We ran DFT-HSE06 on a (10-10)-oriented surface of potassium hexachloroniobate(IV) (P-3m1) (11.9-Å-thick slab) and found that its vacuum work function is 3.70 eV.
We ran DD-RSH-CAM on N-site Sb (Sb_{N}) (site 3 of 4) in Ga3N2P (Cm) (1 out of 12) and found that its calculated widest DOS gap near the Fermi level EF is 0.834 eV and its calculated energy of the lowest unoccupied state relative to the highest occupied state is 0.834 eV.